## BaMg<sub>5</sub>Cu<sub>2</sub> [No. 71]
r²SCAN results
energy cost of the most favourable interchange of two atoms of different species: 1.00 eV

## CuAsTe [No. 62]
r²SCAN results
energy cost of the most favourable interchange of two atoms of different species: 0.64 eV

## Ti4Zn2N [Fd-3m]
r²SCAN results
energy cost of the most favourable interchange of two atoms of different species: 0.44 eV

## Mg<sub>2</sub>Zn [No. 63]
r²SCAN results
energy cost of the most favourable interchange of two atoms of different species: 0.13 eV